Computed values

At the rVV10 level, C₅H₄N₂O₃S₂ (space group P1̄) (P = 2 GPa) (remark: doubtful: the cell isn't fully relaxed) shows a directional harmonic mean hole mass ⟨1/mh*⟩⁻¹ of 1.631 m_e.